Q: What does r²SCAN give for RaAc2S4 [I-42d]?
A: The D_calc is 6.78 g/cm³ and the cohesive energy is 5.37 eV/atom.

Task: estimate the r2SCAN+U result for monoclinic nickel manganese fluoride Ni2Mn3F10 [#12].
Answer: D_calc 4.40 g/cm³ and ΔE vs. competing phases 28 meV/atom

Task: estimate the r²SCAN result for tetragonal gallium iridium oxide Ga2IrO6 [#136].
Answer: D_calc 7.72 g/cm³, ΔE vs. competing phases 46 meV/atom, cohesive energy 4.75 eV/atom and electronic density of states at the Fermi level N(EF) 0.10 per eV per atom

Task: estimate the r²SCAN result for tetragonal intermetallic Y2RhTl8 [#123].
Answer: D_calc 11.39 g/cm³, ΔE vs. competing phases 40 meV/atom, cohesive energy 3.00 eV/atom and electronic density of states at the Fermi level N(EF) 0.46 per eV per atom

Q: What does r2SCAN+rVV10 give for orthorhombic K2SiP2 [#72]?
A: The D_calc is 2.10 g/cm³, the ΔE vs. competing phases is -104 meV/atom and the cohesive energy is 3.36 eV/atom.

Q: What does r2SCAN+rVV10 give for monoclinic copper indium sulfide Cu2InS3 [#9] (no spin)?
A: The D_calc is 4.79 g/cm³, the cohesive energy is 3.88 eV/atom and the electronic density of states at the Fermi level N(EF) is 0.474 per eV per atom.

Task: estimate the r²SCAN result for rhombohedral TaVCN [#160].
Answer: D_calc 10.72 g/cm³, ΔE vs. competing phases 138 meV/atom, cohesive energy 7.14 eV/atom and electronic density of states at the Fermi level N(EF) 0.43 per eV per atom

Q: What does PBE give for hexagonal potassium selenide KSe [#189]?
A: The D_calc is 2.74 g/cm³, the ΔE vs. competing phases is -32 meV/atom and the cohesive energy is 2.70 eV/atom.

Q: What does r2SCAN+rVV10 give for orthorhombic Cs2Tl3I5Br2 [#47]?
A: The D_calc is 5.56 g/cm³, the ΔE vs. competing phases is 43 meV/atom and the cohesive energy is 2.59 eV/atom.

Q: What does r²SCAN give for cubic gadolinium thallium nitride Gd3TlN [#221]?
A: The D_calc is 9.91 g/cm³, the ΔE vs. competing phases is -67 meV/atom, the cohesive energy is 4.80 eV/atom and the electronic density of states at the Fermi level N(EF) is 0.30 per eV per atom.

Task: estimate the r2SCAN+rVV10 result for orthorhombic iron telluride FeTe [#38].
Answer: D_calc 7.38 g/cm³, ΔE vs. competing phases 154 meV/atom and cohesive energy 3.66 eV/atom
When FeTe (P4/nmm) is measured, the density is 6.8 g/cm³ and the cohesive energy is 650 kJ/mol (heats of formation).

Task: estimate the r²SCAN result for orthorhombic lithium titanium nitride Li5TiN3 [#44].
Answer: D_calc 2.44 g/cm³, ΔE vs. competing phases -106 meV/atom and cohesive energy 3.98 eV/atom
Experimentally, Li5TiN3 (cubic, Ia-3) has a density of 2.42 g/cm³ (X-ray).